r2SCAN+rVV10 gives a C atom (bonded to N and 2 C, and to Mo of the surface; C-N 1.40 Å, C-C 1.41 to 1.45 Å, C-surface Mo 2.19 Å) of intact adsorbed benzotriazole on bare Mo(110) (coverage 0.89 per nm²) a z coordinate relative to the highest non-hydrogen atom of the slab without adsorbate of 2.1 Å.